When the aqueous cleavage of the Si-N bond of Si(SiH3)(NH2)2-NHSiH3 (a cluster model of silicon-rich nitride) by HF2⁻ (3 further explicit waters, etchant at 1 mol/L, associative path) is calculated with ωB97M-V/SMD//B3LYP-D4 (remark: this method missed its lab check; probably overstates the barrier, as another protonated group would leave first; ωB97M-V's Si-N barriers are far below those from measured etch rates), the Gibbs energy barrier at 25 °C (largest rise from the reactants or any minimum reached first) is 67.8 kJ/mol, the log10 of the Eyring rate per bond in s⁻¹ (25 °C, 1 mol/L of etchant) is 0.9 and the log10 of the second-order Eyring rate constant per bond in L mol⁻¹ s⁻¹ (25 °C, dilute limit) is 6.9.